Computed values

r²SCAN run on Rh3Ni3Sc2 in Pmmm finished: interband ε2 (0.5 eV) = 46, interband ε2 (0.75 eV) = 48, interband ε2 (1 eV) = 49, interband ε2 (1.25 eV) = 41, interband ε2 (1.5 eV) = 24, interband ε2 (2 eV) = 22
r²SCAN run on Ga2Pd8Ge in C2/m finished: interband ε2 (0.5 eV) = 105, interband ε2 (0.75 eV) = 42, interband ε2 (1 eV) = 28, interband ε2 (1.25 eV) = 25, interband ε2 (1.5 eV) = 23, interband ε2 (2 eV) = 18
r²SCAN run on Ga2Mg2Ca2Ba in R-3m finished: interband ε2 (3 eV) = 13, interband ε2 (5 eV) = 3.7
r²SCAN run on ErPtAs in P63/mmc finished: interband ε2 (0.5 eV) = 9.9, interband ε2 (0.75 eV) = 36, interband ε2 (1 eV) = 25, interband ε2 (1.25 eV) = 18, interband ε2 (1.5 eV) = 19, interband ε2 (2 eV) = 14
r²SCAN run on Fe3Ta in Fm-3m finished: interband ε2 (3 eV) = 15, interband ε2 (5 eV) = 13
r²SCAN run on Tl4Mg2Na5 in P2/m finished: interband ε2 (3 eV) = 5.4, interband ε2 (5 eV) = 1.7
r²SCAN run on Ni4PdPt3 in P4/mmm finished: interband ε2 (0.5 eV) = 106, interband ε2 (0.75 eV) = 55, interband ε2 (1 eV) = 38, interband ε2 (1.25 eV) = 32, interband ε2 (1.5 eV) = 24, interband ε2 (2 eV) = 17
r²SCAN run on In4Pd2Ir in I4/mmm finished: interband ε2 (0.5 eV) = 42, interband ε2 (0.75 eV) = 18, interband ε2 (1 eV) = 9.8, interband ε2 (1.25 eV) = 8.3, interband ε2 (1.5 eV) = 8.3, interband ε2 (2 eV) = 9.5
r²SCAN run on FeTaHf in I4mm finished: interband ε2 (0.5 eV) = 43, interband ε2 (0.75 eV) = 34, interband ε2 (1 eV) = 30, interband ε2 (1.25 eV) = 28, interband ε2 (1.5 eV) = 28, interband ε2 (2 eV) = 28
r²SCAN run on GaNi4Y4 in C2/m finished: interband ε2 (0.5 eV) = 84, interband ε2 (0.75 eV) = 56, interband ε2 (1 eV) = 37, interband ε2 (1.25 eV) = 24, interband ε2 (1.5 eV) = 20, interband ε2 (2 eV) = 18
r²SCAN run on AuPd3Ca4 in P4/mmm finished: interband ε2 (3 eV) = 4.6, interband ε2 (5 eV) = 3.9
r²SCAN run on NiCu4Zn4 in I4/mmm finished: interband ε2 (0.5 eV) = 62, interband ε2 (0.75 eV) = 22, interband ε2 (1 eV) = 15, interband ε2 (1.25 eV) = 15, interband ε2 (1.5 eV) = 15, interband ε2 (2 eV) = 13
r²SCAN run on GaRu2CaC in Cmcm finished: interband ε2 (3 eV) = 13, interband ε2 (5 eV) = 6.2
r²SCAN run on BiIn5Mg2 in Pbam finished: interband ε2 (3 eV) = 7.4, interband ε2 (5 eV) = 1.6
r²SCAN run on Zn5Ni2Y in Immm finished: interband ε2 (0.5 eV) = 91, interband ε2 (0.75 eV) = 69, interband ε2 (1 eV) = 50, interband ε2 (1.25 eV) = 33, interband ε2 (1.5 eV) = 20, interband ε2 (2 eV) = 12
r²SCAN run on LaHg2 in P6/mmm finished: interband ε2 (0.5 eV) = 35, interband ε2 (0.75 eV) = 33, interband ε2 (1 eV) = 34, interband ε2 (1.25 eV) = 26, interband ε2 (1.5 eV) = 25, interband ε2 (2 eV) = 16
r²SCAN run on Sn3MgSr in I-4m2 finished: interband ε2 (0.5 eV) = 19, interband ε2 (0.75 eV) = 31, interband ε2 (1 eV) = 31, interband ε2 (1.25 eV) = 29, interband ε2 (1.5 eV) = 31, interband ε2 (2 eV) = 24
r²SCAN run on InIrLa3 in P21/m finished: interband ε2 (0.5 eV) = 49, interband ε2 (0.75 eV) = 41, interband ε2 (1 eV) = 36, interband ε2 (1.25 eV) = 27, interband ε2 (1.5 eV) = 23, interband ε2 (2 eV) = 20
r²SCAN run on InPd2 in C2/m finished: interband ε2 (0.5 eV) = 35, interband ε2 (0.75 eV) = 29, interband ε2 (1 eV) = 27, interband ε2 (1.25 eV) = 24, interband ε2 (1.5 eV) = 22, interband ε2 (2 eV) = 16
r²SCAN+U run on Sr2CoFeO6 in Cmmm finished: interband ε2 (3 eV) = 6.5, interband ε2 (5 eV) = 1.1
r²SCAN run on Ir2Fe in P-3m1 finished: interband ε2 (0.5 eV) = 131, interband ε2 (0.75 eV) = 81, interband ε2 (1 eV) = 76, interband ε2 (1.25 eV) = 55, interband ε2 (1.5 eV) = 46, interband ε2 (2 eV) = 27
r²SCAN run on Ir5MoTi4 in P4/mmm finished: interband ε2 (3 eV) = 29, interband ε2 (5 eV) = 14
r²SCAN run on ZrScCa2As4 in P2/m finished: interband ε2 (3 eV) = 5.2, interband ε2 (5 eV) = 10
r²SCAN run on Ag2Au5Ge2 in P-1 finished: interband ε2 (3 eV) = 10, interband ε2 (5 eV) = 5.3
r²SCAN run on In3AgPd4Ba2 in P-4m2 finished: interband ε2 (3 eV) = 7.6, interband ε2 (5 eV) = 3.7
r²SCAN run on SnAu2Ca2 in C2/c finished: interband ε2 (3 eV) = 6.3, interband ε2 (5 eV) = 5.7
r²SCAN run on MgRh2B in Pmma finished: interband ε2 (0.5 eV) = 36, interband ε2 (0.75 eV) = 29, interband ε2 (1 eV) = 24, interband ε2 (1.25 eV) = 18, interband ε2 (1.5 eV) = 17, interband ε2 (2 eV) = 16
r²SCAN run on CaNiGe in P21/c finished: interband ε2 (0.5 eV) = 29, interband ε2 (0.75 eV) = 38, interband ε2 (1 eV) = 40, interband ε2 (1.25 eV) = 29, interband ε2 (1.5 eV) = 21, interband ε2 (2 eV) = 16
r²SCAN run on NbNi6Cu5 in P2/m finished: interband ε2 (3 eV) = 13, interband ε2 (5 eV) = 7.1
r²SCAN run on ZnCuCoMn in F-43m finished: interband ε2 (3 eV) = 12, interband ε2 (5 eV) = 6.2
r²SCAN run on Cr3GeN in P-421m finished: interband ε2 (0.5 eV) = 72, interband ε2 (0.75 eV) = 40, interband ε2 (1 eV) = 29, interband ε2 (1.25 eV) = 21, interband ε2 (1.5 eV) = 22, interband ε2 (2 eV) = 17
r²SCAN run on Al3CuCa3Ge2 in P-62m finished: interband ε2 (0.5 eV) = 7.9, interband ε2 (0.75 eV) = 11, interband ε2 (1 eV) = 32, interband ε2 (1.25 eV) = 38, interband ε2 (1.5 eV) = 29, interband ε2 (2 eV) = 28